| crystal | symmetry | theory | remark | magnetic moment per atom [μB/atom] |
|---|---|---|---|---|
| rhombohedral Mg3Pd4Sb | R-3m, No. 166 | r2SCAN+rVV10 | - | 0.00 |
| orthorhombic HfAsTe | Immm, No. 71 | r2SCAN meta-GGA | - | 0.00 |
| MnPd5Si | P4/mmm | r2SCAN meta-GGA | the magnetic order is undecided | 0.61 |
| monoclinic Nd2Mo3O12 | C2/c, No. 15 | r2SCAN meta-GGA | 4f moments left out | 0.00 |
| orthorhombic Pb3TiO5 | Pnma, No. 62 | r2SCAN meta-GGA | - | 0.00 |
| rhombohedral Ca3EuO4 | R-3m, No. 166 | r2SCAN+rVV10 | the magnetic order is undecided | 0.88 |
| cubic BaHg2Bi | Fm-3m, No. 225 | r2SCAN+rVV10 | - | 0.00 |
| SnSb4Se7 | P-3m1 | HSE06+D3 | - | 0.00 |